Computed values

formula; space group; system; theory; remark; result
La2Ir4Ge3Si; C222; -; vdW-DF-cx; -; electronic DOS in a window of about ±0.4 eV centered on the Fermi energy 0.539 states/eV per atom
Ti5Sn3; P63/mcm; Sc substituting for Ti (15-fold site), 1 in 20; DFT (r2SCAN); -; electronic DOS in a window of about ±0.4 eV centered on the Fermi energy 0.814 states/eV per atom
SrRh4P3; No. 123; -; DFT (r2SCAN); -; electronic DOS in a window of about ±0.4 eV centered on the Fermi energy 0.354 states/eV per atom
Zn6InGa8; No. 148; -; TM; -; electronic DOS in a window of about ±0.4 eV centered on the Fermi energy 0.340 states/eV per atom
NbAsSe5; -; sheet; DFT (PBEsol); -; electronic DOS in a window of about ±0.4 eV centered on the Fermi energy 0.332 states/eV per atom
MnCoFe4Pt2Pd2Ni2; Pm; -; hybrid DFT (HSE06); -; "electronic DOS in a window of about ±0.4 eV centered on the Fermi energy 0.330 states/eV per atom; spin polarization near E_F -31.73 %; largest single-site spin moment (m_max) 3.929 μ_B"
NbVMo6; No. 123; Mo-site Re (Re_Mo) (site 2 of 3), substitution level 1/24; WC; -; electronic DOS in a window of about ±0.4 eV centered on the Fermi energy 0.543 states/eV per atom
Hf2BiSb5; Cm; -; DFT (PBEsol); -; "electronic DOS in a window of about ±0.4 eV centered on the Fermi energy 0.429 states/eV per atom; isotropic shear modulus μ (Hill approximation) 45.20 GPa; Young's modulus E in the Hill approximation 114.2 GPa; maximum zone-centre phonon frequency ω_max of the modelled cell 184.9 cm^-1; alloy formation enthalpy from the Cmcm parent compounds HfBi3 and HfSb3 8.160 meV/atom; Voigt-Reuss-Hill Poisson ratio ν_VRH 0.263"
TiPdGe; No. 187; -; DFT (PBEsol); -; electronic DOS in a window of about ±0.4 eV centered on the Fermi energy 0.628 states/eV per atom
WV2IrO8; No. 44; vanadium-site Sc (Sc_V) (site 2 of 2), substitution level 1/6; DFT (PBEsol); -; "electronic DOS in a window of about ±0.4 eV centered on the Fermi energy 0.361 states/eV per atom; spin polarization near E_F 59.64 %; total magnetization of the cell 5.508 μ_B; largest single-site spin moment (m_max) 1.075 μ_B"
CaRhSi; No. 129; Si-site Ni (NiSi), substitution level 1/8; r2SCAN+rVV10; -; electronic DOS in a window of about ±0.4 eV centered on the Fermi energy 0.445 states/eV per atom
Sr4AuZn3; No. 25; Au-site Pd (PdAu), substitution level 1/4; DFT (PBEsol); -; electronic DOS in a window of about ±0.4 eV centered on the Fermi energy 0.756 states/eV per atom
Sr2Mg5In3; P-4m2; neutral In-on-Mg antisite (site 4 of 4), 30-atom cell; SG4; -; electronic DOS in a window of about ±0.4 eV centered on the Fermi energy 0.458 states/eV per atom
BaMgPt2Zn; No. 119; -; EV93; -; electronic DOS in a window of about ±0.4 eV centered on the Fermi energy 0.356 states/eV per atom
MgCo6P4; P-6m2; S substituting for P (9-fold site), 1 in 12; DFT (PBEsol); -; electronic DOS in a window of about ±0.4 eV centered on the Fermi energy 0.574 states/eV per atom
PtNi5Ga2; No. 139; -; TASK; -; "electronic DOS in a window of about ±0.4 eV centered on the Fermi energy 0.688 states/eV per atom; spin polarization near E_F -58.56 %; largest single-site spin moment (m_max) 0.438 μ_B"
Zr3TaS8; No. 166; Ta-site Nb (NbTa), substitution level 1/4; HISS; -; electronic DOS in a window of about ±0.4 eV centered on the Fermi energy 0.272 states/eV per atom
Ba2Au5As3; No. 115; neutral interstitial Kr atom (Kr_i), 30-atom simulation cell; r2SCAN+SOC; -; electronic DOS in a window of about ±0.4 eV centered on the Fermi energy 0.280 states/eV per atom
HfTiS2Se2; C2/m; neutral Hf-on-Ti antisite, 36-atom cell; rVV10; -; electronic DOS in a window of about ±0.4 eV centered on the Fermi energy 0.201 states/eV per atom
FeB; Cmcm; Zn substituting for Fe, 1 in 12; DFT (PBEsol); -; "electronic DOS in a window of about ±0.4 eV centered on the Fermi energy 0.690 states/eV per atom; spin polarization near E_F -40.80 %; total magnetization of the cell 9.088 μ_B; largest single-site spin moment (m_max) 1.075 μ_B"
Ti3HfCN3; No. 38; -; DFT (r2SCAN); -; electronic DOS in a window of about ±0.4 eV centered on the Fermi energy 0.360 states/eV per atom
NbAu2; P6/mmm; Zn substituting for Nb, 1 in 9; DFT (r2SCAN); -; electronic DOS in a window of about ±0.4 eV centered on the Fermi energy 0.405 states/eV per atom
NbRuCo4; No. 216; Co-site Ir (IrCo), substitution level 1/16; hybrid DFT (HSE06); doubtful: the cells may be in different spin or electronic states, so their differences needn't come from the stated change; "electronic DOS in a window of about ±0.4 eV centered on the Fermi energy 0.416 states/eV per atom; spin polarization near E_F -29.92 %; total magnetization of the cell 34.44 μ_B; largest single-site spin moment (m_max) 2.229 μ_B"
TaNb2WCo8; No. 156; Nb-site Hf (HfNb) (next to 12 Co, 1 Nb and 3 W), substitution level 1/6; hybrid DFT (HSE06); -; electronic DOS in a window of about ±0.4 eV centered on the Fermi energy 0.785 states/eV per atom